Compound; Symmetry; Case; Theory; Remark; Result
CH on Te's site in free-standing monolayer 2H-MoTe2; -; -; r²SCAN+rVV10 with spin–orbit coupling; "a carrier spreads over the cell; such values missed their lab check"; "transition level above valence band (+1/0) -0.76 eV; transition level below conduction band (+1/0) 1.80 eV; transition level relative to the vacuum level (+1/0) -5.71 eV; transition level above valence band (0/-1) 0.29 eV; transition level below conduction band (0/-1) 0.75 eV; transition level relative to the vacuum level (0/-1) -4.66 eV"
Ga2O3 (gallium oxide); C2/m, monoclinic; isostructural with β-Ga2O3, b < c < a setting, β = 104°, uniaxial deformation normal to (001) without Poisson relaxation; r²SCAN; -; "lowest phonon frequency (over a small supercell's wavevectors without the translations, negative if imaginary, at 7.5% tensile strain) 2.88 THz; lowest phonon frequency (over a small supercell's wavevectors without the translations, negative if imaginary, at 9% tensile strain) 2.65 THz"
a-InGaZnO (In:Ga:Zn = 2:1:1); -; "H atom (neighbours Zn at 1.66 Å (which has 3 O), In at 1.82 Å (4 O); nearest O at 2.37 and 2.72 Å) at an O vacancy holding one H (charge -1; as H on metal; the missing O was bonded to 3 In and 1 Zn; nearest metals Ga at 1.6 Å, In at 1.7 Å, In at 2.4 Å, Zn at 3.0 Å and In at 3.6 Å)"; HSE06 on r²SCAN geometries; "such values missed their lab check, which had only other elements; a learned potential made the glass; metals trap two of the electrons, and in HSE06 such forms are almost never as stable as charge +1"; "quadrupole coupling C_Q of ²H 0.065 MHz; field-gradient asymmetry η 0.43"
an isolated pair of neutral Sc and Pb atoms; -; lowest electronic state found, head-on collision, by centre-of-mass energy; scalar-relativistic PBE0; "not checked against measurements; lacks spin-orbit coupling, which matters here"; "distance of closest approach (at 1 eV) 2.142 Å; distance of closest approach (at 3 eV) 1.986 Å; distance of closest approach (at 10 eV) 1.744 Å; distance of closest approach (at 30 eV) 1.480 Å; distance of closest approach (at 100 eV) 1.165 Å"
amorphous InGaZnO4; -; "O atom (bonded to 2 Ga and 1 Zn; to 1 In, 1 Ga and 1 Zn without the defect; 3.59 Å from the defect) at an O vacancy (charge 0; the missing O was bonded to 1 In and 2 Ga; nearest metals Ga at 1.9 Å, In at 2.2 Å, Ga at 3.0 Å, In at 3.0 Å and Zn at 3.5 Å)"; LAK on r²SCAN geometries; "such values missed their lab check; a learned potential made the glass; includes a lasting rearrangement of the glass"; quadrupole coupling C_Q of ¹⁷O 5.05 MHz
H-covered Ge(111); -; neutral As atom on Ge's site, 1.25 nm² cell; HSE06-D3(BJ)//r²SCAN+rVV10; r2SCAN+rVV10 missed its lab check; "segregation energy from the eighth atomic layer to the top atomic layer (negative if favourable) 0.11 eV; segregation energy from the eighth atomic layer to the second atomic layer (negative if favourable) 0.06 eV; segregation energy from the eighth atomic layer to the third atomic layer (negative if favourable) 0.04 eV; segregation energy from the eighth atomic layer to the fourth atomic layer (negative if favourable) 0.03 eV; segregation energy from the eighth atomic layer to the top atomic layer, with that site's H gone to the gas as ½ H2 (negative if favourable) -1.08 eV"
a-In-Zn-O (cation ratio In:Zn = 2:1); -; "Zn atom (bonded to 4 O; 2.60 Å from the defect) at interstitial H (charge -1; as a hydroxyl; nearest metals Zn at 2.6 Å, In at 2.7 Å, In at 2.8 Å, Zn at 2.9 Å and In at 3.1 Å)"; HSE06 on r²SCAN geometries; "such values missed their lab check; a learned potential made the glass; it may ionize in a larger cell; metals trap two of the electrons, and in HSE06 such forms are almost never as stable as charge +1"; quadrupole coupling C_Q of ⁶⁷Zn 31.5 MHz
first intermediate in the aqueous cleavage of the Si-Ge bond of SiH(GeH3)(OH)-GeH3 (a cluster model of SiGe) by F⁻; -; "3 further explicit waters, etchant at 1 mol/L, associative path; at this point: adduct"; B3LYP-D4/C-PCM; -; "Si-Ge distance (bond to the leaving group) 2.407 Å; Si-F distance (new bond) 1.810 Å; angle between the new bond and the bond to the leaving group 91 degrees"
dissociation of adsorbed PO into adsorbed O and P on Si-terminated CoSi2(111); -; -; r²SCAN+rVV10//rev-vdW-DF2; not checked against measurements; reaction energy (each species adsorbed separately) 0.53 eV
surface reaction RhCl(PF3)2(ads) + AlH2(ads) → Rh(PF3)2(ads) + AlH2Cl(ads) on Rh(111); -; -; harmonic transition-state theory on r²SCAN+rVV10//rev-vdW-DF2; "the same calculation in rev-vdW-DF2 missed its lab check on barriers; a bond is so stretched that an adsorbate may be little more than its pieces; the slab's lower magnetic state isn't used"; "log10 of the forward rate constant in s⁻¹ (200 °C, per site at unit coverages) 9.2; log10 of the forward rate constant in s⁻¹ (300 °C, per site at unit coverages) 9.8; log10 of the forward rate constant in s⁻¹ (400 °C, per site at unit coverages) 10.3; log10 of the backward rate constant in s⁻¹ (300 °C, per site at unit coverages) 3.5"
borophosphosilicate glass with a 3:2:14 molar ratio of boron to phosphorus to silicon (model composition Si28B6P4O75); -; reaction B-O + NH3 → B-NH2 + H-O of one molecule with one B-O bond, avg. over 3 typical bond sites; rev-vdW-DF2 on r²SCAN+rVV10 geometries; "barely checked against measurements; the glass is a bond-switching model; probably about 0.2 eV too low, to judge by coupled cluster on molecules"; transition-state energy (relative to the free gas and the empty glass) 0.96 eV
SiCl4 adsorbed on bare tetragonal SrTiO3(001), SrO-ended; -; coverage 0.83 per nm², intact; HSE06-D3//r²SCAN+rVV10; "not checked against measurements; the real surface's reconstruction is left out; a bond of the surface opens"; adsorption energy (negative if bound) -3.73 eV